DFT results

Crystal; Space group; Method; Result
Nb5N6; P63/mcm; DFT (PBE); energy of formation -1.14 eV/atom
HfSn2TiO8; C2/m; LAK; volume 12.0 Å³/atom